Simulation summary

Compound  System  Method  Remark  ¹⁷O C_Q [MHz]
a-InGaZnO4 at a low density of 5.53 g/cm³  O atom (bonded to 2 In, 1 Ga and 1 Zn at 1.90 to 2.40 Å), no defects, quench #1  r2SCAN with semicore states  such values missed their lab check; a learned potential made the glass  2.89